Computed values

B2GP-PLYP-D3(BJ)//ωB97X-D3(BJ) gives the gas-phase dissociation TiCl3(dmae) → TiCl3 + dmae (dmae: 2-dimethylaminoethoxo) (remark: not checked against measurements) a bond dissociation energy at 0 K of 4.80 eV. r²SCAN+rVV10//rev-vdW-DF2 predicts that NiCp(NO) adsorbed on Al/Ni-terminated NiAl(110) precovered with 3.0 (Cp) per nm² (A = 1.64 nm²) (remark: the same calculation in rev-vdW-DF2 missed its lab check on clean surfaces) has an adsorption energy (negative if bound) of -1.95 eV. harmonic transition-state theory on rev-vdW-DF2 predicts that the reaction Co(CO)3(NO)* → Co(CO)2(NO)* + CO* on Si-terminated CoSi2(111) precovered with 5.4 Co per nm² (1.12 nm² cell) (remark: this method missed its lab check on clean surfaces' barriers; no saddle was found on the path; may be too fast, as any rise to the separated fragments isn't counted) has a log10 of the reaction probability per collision from the gas (300 °C) of 0.0. HSE06 ΔSCF on r²SCAN geometries predicts that C on O's site next to Y on Zr's site in monoclinic ZrO2 (P21/c) (charge -1, on the O site with 4 Zr at 2.15 to 2.27 Å, atom: C with 1 O at 1.57 Å, 3 Zr at 2.09 to 2.32 Å and 1 Y at 2.44 Å, part of the defect) (remark: such values missed their lab check) has a core-level C 1s binding-energy shift (relative to interstitial C at charge +4) of -10.03 eV.